{"compound": "InGa2Al3N6", "space_group": "P3m1", "system": "neutral Al self-interstitial, 48-atom supercell", "method": "PBEsol0", "theoretical gap between filled and empty levels [eV]": 1.131, "net spin moment of the cell [μB]": 1, "largest spin moment on one atom [μB]": 0.128}
{"compound": "In2GaAs3", "space_group": "P3m1", "system": "Te on the As site (site 3 of 6), with 5.56% tellurium", "method": "PBE+D3", "theoretical gap between filled and empty levels [eV]": 0.000}
{"compound": "2H-molybdenum diselenide", "space_group": "P6_3/mmc", "system": "Bi on the Mo site, 1/8 substitution", "method": "r²SCAN+D3(BJ)", "theoretical gap between filled and empty levels [eV]": 0.000}
{"compound": "R8 silicon", "system": "neutral Si vacancy (site 1 of 2), 32-atom supercell", "method": "DFT-PBE", "theoretical gap between filled and empty levels [eV]": 0.000}
{"compound": "SiGe", "space_group": "R3m", "system": "under +2.4% of biaxial strain in the (0001) plane ({111} on the underlying cubic axes)", "method": "DFT-PBE", "theoretical gap between filled and empty levels [eV]": 0.137}
{"compound": "GeBiSbSe4", "space_group": "R3m", "system": "neutral Se self-interstitial, 28-atom supercell", "method": "HSEsol", "theoretical gap between filled and empty levels [eV]": 0.074}
{"compound": "TiP2S6", "space_group": "Fdd2", "system": "neutral Ti self-interstitial, 36-atom supercell", "method": "DFT-HSE06", "theoretical gap between filled and empty levels [eV]": 0.820, "net spin moment of the cell [μB]": 2, "largest spin moment on one atom [μB]": 1.065}
{"compound": "Sc4Y3N7", "space_group": "C2/m", "system": "Zr on the Sc site (site 1 of 2), 1/12 substitution", "method": "DFT-PBEsol", "theoretical gap between filled and empty levels [eV]": 0.000}